DFT results

formula  case  method  remark  oxygen-17 quadrupolar coupling C_Q [MHz]
InGaZnO₄ in a low-density amorphous state at 5.53 g/cm³  O atom (bonded to 2 In, 1 Ga and 1 Zn at 1.93 to 2.34 Å), sample 7, generated by quenching, no defect introduced  r²SCAN with semicore states  such values missed their lab check; a learned potential made the glass  1.26